{"compound": "LaPd4Ag2", "space_group": "I4/mmm", "system": "neutral Ag-on-Pd antisite, 28-atom cell, from the pure elements", "method": "GGA-PBEsol", "formation energy [eV]": 0.26}
{"compound": "TaWS2Se2", "space_group": "P3m1", "system": "neutral Ta vacancy, 24-atom cell, from the pure elements", "method": "vdW-DF-C09", "remark": "doubtful: it includes the strain energy of another functional's geometry", "formation energy [eV]": 4.21}
{"compound": "monoclinic ScTaO₄", "space_group": "P2/m", "system": "neutral tantalum-on-scandium antisite, 24-atom supercell, referenced to the pure elements", "method": "rVV10", "formation energy [eV]": 4.31}
{"compound": "hexagonal Sc₁₀Sn₃Sb₃", "space_group": "P-62m", "system": "neutral tin-site vacancy, 32-atom supercell, referenced to the pure elements", "method": "PET-OMat-S (machine-learned potential)", "formation energy [eV]": 3.20}
{"compound": "tetragonal TaVMn₂Ir₂Al₂", "space_group": "P-4m2", "system": "neutral aluminum-on-manganese antisite, 32-atom supercell, referenced to the pure elements", "method": "vdW-DF-cx", "remark": "doubtful: it includes the strain energy of another functional's geometry", "formation energy [eV]": 1.19}
{"compound": "monoclinic SrPd₆In₆", "space_group": "C2/m", "system": "neutral palladium interstitial, 26-atom supercell, referenced to the pure elements", "method": "vdW-DF2", "remark": "doubtful: it includes the strain energy of another functional's geometry", "formation energy [eV]": 2.07}
{"compound": "tetragonal Ba₄SrAu₂O₈", "space_group": "I4/mmm", "system": "neutral strontium-on-barium antisite, 30-atom supercell, referenced to the pure elements", "method": "HSE", "remark": "doubtful: it includes the strain energy of another functional's geometry", "formation energy [eV]": -0.19}
{"compound": "monoclinic YTl₂BiS₄", "space_group": "P2/m", "system": "neutral sulfur-on-bismuth antisite, 32-atom supercell, referenced to the pure elements", "method": "mBEEF", "remark": "doubtful: it includes the strain energy of another functional's geometry", "formation energy [eV]": 2.76}
{"compound": "tetragonal Ti₄Al₅", "space_group": "I4/mmm", "system": "neutral titanium-on-aluminum antisite (next to 8 Al and 4 Ti), supercell of 27 atoms, under aluminum-rich conditions", "method": "mBEEF", "remark": "doubtful: it includes the strain energy of another functional's geometry", "formation energy [eV]": 1.82}
{"compound": "tetragonal MnRh₅", "space_group": "P4/mmm", "system": "neutral rhodium-site vacancy (site 2 of 3), supercell of 48 atoms, under manganese-rich conditions", "method": "r²SCAN", "formation energy [eV]": 1.72}
{"compound": "Sc2ZnVO6", "space_group": "P1", "system": "neutral Sc vacancy (site 2 of 2), 30-atom cell, from the pure elements", "method": "r²SCAN", "formation energy [eV]": 7.53}
{"compound": "triclinic GeSiC", "space_group": "P1", "system": "neutral silicon-on-carbon antisite (site 4 of 4), 48-atom supercell, referenced to the pure elements", "method": "r²SCAN", "formation energy [eV]": -0.61}
{"compound": "monoclinic Sn₂BiSbSe₅", "space_group": "Cm", "system": "neutral tin-on-bismuth antisite, 36-atom supercell, referenced to the pure elements", "method": "optB88-vdW", "remark": "doubtful: it includes the strain energy of another functional's geometry", "formation energy [eV]": -0.12}
{"compound": "tetragonal ZrPd₅Ag₂", "space_group": "I4/mmm", "system": "neutral palladium-on-silver antisite, 32-atom supercell, referenced to the pure elements", "method": "SG4", "remark": "doubtful: it includes the strain energy of another functional's geometry", "formation energy [eV]": -0.05}
{"compound": "rhombohedral Sr₂Rh₃Zn", "space_group": "R-3m", "system": "neutral rhodium-on-zinc antisite, 24-atom supercell, referenced to the pure elements", "method": "PET-OMat-S (machine-learned potential)", "formation energy [eV]": 0.40}
{"compound": "hexagonal Ti₂VC", "space_group": "P6₃/mmc", "system": "neutral carbon-site vacancy, 32-atom supercell, referenced to the pure elements", "method": "LDA", "remark": "doubtful: it includes the strain energy of another functional's geometry", "formation energy [eV]": 1.95}